Calculated properties

HSE06 hybrid DFT gives monoclinic ScSbO3 (space group C2/m) a calculated Eg of 3.34 eV.
When unstrained CaO (NaCl type, Fm-3m) is measured, the band gap is 7.0 eV (approximate value). HSE06 hybrid DFT predicts that rock-salt CaO (-3% biaxial strain parallel to (111), zero out-of-plane strain) has a calculated Eg of 5.20 eV.